Calculated properties

## MgHg<sub>2</sub>S<sub>3</sub> (space group Imm2)
DFT (r2SCAN) results
hole effective mass m<sub>h</sub>* harmonically averaged over directions: 0.305 m0

## KGaSe<sub>2</sub> (space group C2/c), (001) face, 5.4 Å thick film
DFT (r2SCAN) results
VBM depth below vacuum: 5.40 eV

## WRuCu<sub>2</sub>Al<sub>6</sub> (space group Amm2), (010) face, 6.4 Å thick film
hybrid DFT (HSE06) results
remark: doubtful: it includes the strain energy of another functional's geometry
γ<sub>surf</sub>: 1.45 J/m2

## Mg2Zr2Ti (space group I4/mmm), neutral Mg vacancy, 65-atom cell, from the pure elements
DFT-PBEsol results
E<sub>form</sub>: 1.37 eV

## Mg5In2Ga (space group I4/mmm)
r2SCAN+SOC results
DOS near E<sub>F</sub> (about ±0.2 eV): 0.376 states/eV per atom

## Sn<sub>3</sub>O<sub>4</sub> (space group P2<sub>1</sub>/c), tellurium on the tin site (TeSn) (3-fold site), 1/12 substitution
hybrid DFT (HSE06) results
remark: doubtful: it includes the strain energy of another functional's geometry
substitution energy E<sub>sub</sub>: 2.97 eV

## RhZn<sub>2</sub>Ga (space group P4/mmm), neutral antisite rhodium on the zinc sublattice (RhZn), supercell size: 32 atoms
r2SCAN+rVV10 results
DOS near E<sub>F</sub> (about ±0.4 eV): 0.345 states/eV per atom

## La<sub>2</sub>NiCuGe<sub>2</sub> (space group P-6m2)
HISS+SOC results
calculated band gap E<sub>g</sub>: 0.00 eV

## MgBi<sub>2</sub>O<sub>6</sub> (space group P4<sub>2</sub>/mnm), cobalt on the bismuth site (CoBi), 1/8 substitution
DFT-PBEsol results
total magnetization of the cell: 2.074 Bohr magnetons
highest spin moment of any atom: 1.072 Bohr magnetons

## AlB2-type NbB<sub>2</sub> (space group P6/mmm), magnesium on the niobium site (MgNb), 1/8 substitution
DFT (r2SCAN) results
DOS near E<sub>F</sub> (about ±0.4 eV): 0.278 states/eV per atom

## PdNi3Ga3Al (space group R3)
DFT (LDA) results
DOS near E<sub>F</sub> (about ±0.4 eV): 0.361 states/eV per atom

## Nb<sub>3</sub>MoRu (space group C2/c), tungsten on the molybdenum site (WMo), 1/6 substitution
DFT (r2SCAN) results
DOS near E<sub>F</sub> (about ±0.4 eV): 0.473 states/eV per atom

## Ca<sub>4</sub>Pd<sub>2</sub>N (space group I4/mmm), hydrogen on the nitrogen site (HN), 1/5 substitution
optB88-vdW results
DOS near E<sub>F</sub> (about ±0.4 eV): 0.449 states/eV per atom

## ordered Ca<sub>0.5</sub>Sr<sub>0.5</sub>Cd (space group R3m)
DFT-PBEsol results
cell volume per atom: 33.2 Å3/atom

## PtAg2Hg2Cu3 (space group Pmmm)
DFT (r2SCAN) results
cell volume per atom: 15.7 Å3/atom

## LaY<sub>3</sub>Po<sub>4</sub> (space group Pm-3m)
PET-MAD-S 1.6 (machine-learned potential) results
remark: doubtful: the cell and its end members may not have kept one structure
E<sub>mix</sub> (ref. LaPo and YPo, both Fm-3m): 8.646 meV atom⁻¹

## Hf<sub>2</sub>Co<sub>3</sub>Si<sub>4</sub> (space group P2<sub>1</sub>/c), (001) face, 7.2 Å thick film
DFT (r2SCAN) results
DOS near E<sub>F</sub> (about ±0.2 eV): 0.624 states/eV per atom

## GeBiGaTe<sub>4</sub> (space group C2/m), atomically thin sheet, 2-layer
r2SCAN+SOC results
calculated band gap E<sub>g</sub>: 0.27 eV

## NdNi2Sb2 (space group P4/nmm, No. 129)
hybrid DFT (HSE06) results
DOS near E<sub>F</sub> (about ±0.2 eV): 1.007 states/eV per atom
degree of spin polarisation around E<sub>F</sub>: 61.91 %
highest spin moment of any atom: 3.442 Bohr magnetons

## LiScI<sub>4</sub> (space group C2/m), atomically thin sheet, 1 ML
DFT (LDA) results
remark: doubtful
effective mass of electrons: 0.67 m0

## Y<sub>2</sub>RhAl<sub>4</sub>Ge<sub>2</sub> (space group I4/mmm), (101) face, 8.1 Å thick film
DFT-PBEsol results
γ<sub>surf</sub>: 1.50 J/m2

## NiFe (space group I4<sub>1</sub>/amd)
hybrid DFT (HSE06) results
remark: doubtful: it includes the strain energy of another functional's geometry
ΔE<sub>f</sub>: -0.13 eV/atom

## HfZrSbAs (space group P6<sub>3</sub>mc)
r2SCAN+rVV10+SOC results
DOS near E<sub>F</sub> (about ±0.4 eV): 0.292 states/eV per atom

## Fr<sub>2</sub>KAgF<sub>6</sub> (space group Fm-3m)
DFT (r2SCAN) results
remark: doubtful: the average over energy may be far from the value at the Fermi level itself, and can even change the other way
DOS near E<sub>F</sub> (about ±0.4 eV): 0.555 states/eV per atom